At the r2SCAN level, Cr2 Te4 Ti1 (C2/m) shows a mean Te–neighbor distance (4 nearest neighbors) of 2.796 Å.